First-principles data

MoOI₃ adsorbed on the Mo (110) facet was studied in r2SCAN+rVV10//rev-vdW-DF2 (remark: the same calculation in rev-vdW-DF2 missed its lab check; some starts fell apart, so it may be short-lived), where its adsorption energy E_ads (negative = bound) equals -7.53 eV and its ΔE_form (ref. Mo(s), HI(g), H₂O(g), H₂(g)) equals -8.35 eV.
Hf(MeCp)2Me(OMe) adsorbed on α-cristobalite SiO2(101) with 2.4 OSiMe3 and 2.4 OH per nm² (coverage 0.61 per nm², intact) was studied in r2SCAN+rVV10 (remark: not checked against measurements; one of several forms of this termination), where its adsorption energy (negative if bound) equals -0.75 eV.